{"formula": "hexagonal magnesium molybdenum oxide (Mg2Mo3O8)", "sg": "P63mc", "case": "compare: elements", "xc": "GGA-PBEsol", "GGA-PBEsol bandgap E_g [eV]": 1.75}